Computed values

crystal, space group, functional, remark, result
Cu3AsO4, "P-43m, cubic", r2SCAN meta-GGA, "has imaginary modes; may be too low, without LO-TO splitting", ω_max 726 cm-1
Ba3Sr3NbO8, "R-3m, rhombohedral", r2SCAN meta-GGA, "may be too low, without LO-TO splitting", ω_max 631 cm-1
anti-K2NiF4-type Ca4Sb2O, -, r2SCAN+rVV10, -, ω_max 431 cm-1; frequency of the highest longitudinal optical (LO) mode at the Γ point 399 cm-1; average phonon frequency 175 cm-1; Debye temperature ΘD based on the mean phonon frequency ⟨ω⟩ 335 K; width of the largest phonon bandgap 13 cm-1; ZPVE 32.5 meV per atom
Ba2SrCaTe4, P2/m, r2SCAN+rVV10, -, ω_max 185 cm-1; frequency of the highest longitudinal optical (LO) mode at the Γ point 185 cm-1; average phonon frequency 95 cm-1; Debye temperature ΘD based on the mean phonon frequency ⟨ω⟩ 183 K; width of the largest phonon bandgap 0 cm-1; ZPVE 17.7 meV per atom